We ran WC on a La5NS4(110) slab [I4/mmm] (8.6 Å thin film) and found that its D(E) averaged from about 0.2 eV below to about 0.2 eV above EF is 0.363 states/eV per atom. We ran DFT (r2SCAN) on a Cu3Ni2Pt(010) slab [Cm] (3.9 Å thin film) and found that its D(E) averaged from about 0.2 eV below to about 0.2 eV above EF is 0.553 states/eV per atom and its max. atomic spin moment ms is 0.939 μ_B. We ran DFT (r2SCAN) on a NiY5Se4(001) slab [I4/m] (11.4 Å thin film) (remark: doubtful: the average over energy may be far from the value at the Fermi level itself, and can even change the other way) and found that its D(E) averaged from about 0.2 eV below to about 0.2 eV above EF is 0.707 states/eV per atom. We ran DFT-PBEsol on a WRh2O6(001) slab [P4_2/mnm] (9.0 Å thin film) and found that its D(E) averaged from about 0.2 eV below to about 0.2 eV above EF is 0.577 states/eV per atom. When Ti4GaC2As [P-6m2] is calculated with DFT (r2SCAN), the D(E) averaged from about 0.2 eV below to about 0.2 eV above EF is 0.535 states/eV per atom. We ran PBEsol+SOC on an InCo4S8(001) slab [F-43m] (4.8 Å thin film) and found that its D(E) averaged from about 0.2 eV below to about 0.2 eV above EF is 0.498 states/eV per atom, its max. atomic spin moment ms is 0.626 μ_B and its highest atom-resolved orbital moment mL in absolute value is 0.019 μ_B. When PdTiZr [P4/mmm] is calculated with DFT (r2SCAN), the D(E) averaged from about 0.2 eV below to about 0.2 eV above EF is 0.699 states/eV per atom. When MoTi3C4 [R-3m] is calculated with HSEsol, the D(E) averaged from about 0.2 eV below to about 0.2 eV above EF is 0.190 states/eV per atom. When the (100) surface of ZrTa2WC4 [I-4m2] (11.2 Å film) is calculated with DFT-PBEsol, the D(E) averaged from about 0.2 eV below to about 0.2 eV above EF is 0.324 states/eV per atom. We ran hybrid DFT (HSE06) on an IrLi4O5(001) slab [I4/m] (7.8 Å thin film) and found that its D(E) averaged from about 0.2 eV below to about 0.2 eV above EF is 0.414 states/eV per atom. When a Bi2AuSb(10-10) slab [R-3m] (11.2 Å thin film) is calculated with DFT (LDA), the D(E) averaged from about 0.2 eV below to about 0.2 eV above EF is 0.499 states/eV per atom. When a Rh5Cr2(001) slab [C2/c] (13.5 Å thin film) is calculated with DFT (r2SCAN) (remark: doubtful), the D(E) averaged from about 0.2 eV below to about 0.2 eV above EF is 1.063 states/eV per atom, the spin polarization P close to the Fermi level is 34.75 % and the max. atomic spin moment ms is 3.430 μ_B. We ran EV93 on Ti4MgN5 [Immm] and found that its D(E) averaged from about 0.2 eV below to about 0.2 eV above EF is 0.326 states/eV per atom. When a CuYBC(100) slab [P4/nmm] (3.5 Å thin film) is calculated with r2SCAN+rVV10 (remark: doubtful), the D(E) averaged from about 0.2 eV below to about 0.2 eV above EF is 0.383 states/eV per atom. We ran DFT (r2SCAN) on an AlFe2Ti3(101) slab [P4/mmm] (5.6 Å thin film) and found that its D(E) averaged from about 0.2 eV below to about 0.2 eV above EF is 0.963 states/eV per atom. We ran DFT (r2SCAN) on a Pt3Rh(11-20) slab [R-3m] (8.2 Å thin film) and found that its D(E) averaged from about 0.2 eV below to about 0.2 eV above EF is 1.792 states/eV per atom. When a CdO(001) slab [Fm-3m] (21.2 Å thin film) is calculated with DFT (LDA), the D(E) averaged from about 0.2 eV below to about 0.2 eV above EF is 0.234 states/eV per atom. We ran MS0 on a Fe2PrSi2(101) slab [I4/mmm] (3.6 Å thin film) and found that its D(E) averaged from about 0.2 eV below to about 0.2 eV above EF is 0.452 states/eV per atom, its spin polarization P close to the Fermi level is -2.09 % and its max. atomic spin moment ms is 1.451 μ_B. We ran r2SCAN+rVV10 on a FeHf4Si(110) slab [P4/mcc] (9.0 Å thin film) and found that its D(E) averaged from about 0.2 eV below to about 0.2 eV above EF is 0.927 states/eV per atom. We ran OFR2 on L12 PuPd3 [Pm-3m] and found that its D(E) averaged from about 0.2 eV below to about 0.2 eV above EF is 3.490 states/eV per atom and its mean magnitude of the group velocity on the Fermi surface is 1.048 10⁵ m/s. We ran hybrid DFT (HSE06) on an Al2Cu3NiHf2(11-20) slab [P3m1] (6.2 Å thin film) and found that its D(E) averaged from about 0.2 eV below to about 0.2 eV above EF is 0.499 states/eV per atom. When a (0001)-oriented slab of ZnPt6La2 (film thickness ~12 Å, plane indexed on the ordered lattice, Pd replacing the outermost Pt atoms) is calculated with hybrid DFT (HSE06), the D(E) averaged from about 0.2 eV below to about 0.2 eV above EF is 0.142 states/eV per atom. We ran DFT-PBEsol on a CrB-type NbB(100) slab (9.8 Å thin film) and found that its D(E) averaged from about 0.2 eV below to about 0.2 eV above EF is 0.512 states/eV per atom. When NbZr4N4 [I4/m] is calculated with DFT-PBEsol, the D(E) averaged from about 0.2 eV below to about 0.2 eV above EF is 0.343 states/eV per atom, the GH is 139.6 GPa, the aggregate Young's modulus Y (VRH) is 350.8 GPa, the elastic constant C11 is 461.4 GPa, the elastic constant C12 is 170.1 GPa and the elastic constant C13 is 103.9 GPa. We ran hybrid DFT (HSE06) on a Ga3MnCa3Ge2(10-10) slab [P-62m] (12.0 Å thin film) and found that its D(E) averaged from about 0.2 eV below to about 0.2 eV above EF is 0.289 states/eV per atom, its spin polarization P close to the Fermi level is -18.30 % and its max. atomic spin moment ms is 4.329 μ_B. We ran r2SCAN+D3(BJ)+SOC on Ti6CSb2 [Fm-3m] and found that its D(E) averaged from about 0.2 eV below to about 0.2 eV above EF is 0.938 states/eV per atom. We ran DFT (r2SCAN) on the (010) surface of VS [Pnma] (4.7 Å film) and found that its D(E) averaged from about 0.2 eV below to about 0.2 eV above EF is 0.150 states/eV per atom, its spin polarization P close to the Fermi level is -14.56 % and its max. atomic spin moment ms is 1.714 μ_B. When CuMoTi2 [P4/mmm] is calculated with r2SCAN+SOC, the D(E) averaged from about 0.2 eV below to about 0.2 eV above EF is 0.937 states/eV per atom and the mean magnitude of the group velocity on the Fermi surface is 3.351 10⁵ m/s. When an AlNiRuNb(110) slab [F-43m] (4.3 Å thin film) is calculated with DFT (r2SCAN), the D(E) averaged from about 0.2 eV below to about 0.2 eV above EF is 0.943 states/eV per atom. When an InPdBa(110) slab [P2_13] (10.1 Å thin film) is calculated with DFT (r2SCAN), the D(E) averaged from about 0.2 eV below to about 0.2 eV above EF is 0.642 states/eV per atom. We ran r2SCAN+SOC on Al4Ga2La [Cmmm] and found that its D(E) averaged from about 0.2 eV below to about 0.2 eV above EF is 0.502 states/eV per atom. When CoZr2Ge2 [C2/m] is calculated with DFT (r2SCAN), the D(E) averaged from about 0.2 eV below to about 0.2 eV above EF is 0.617 states/eV per atom.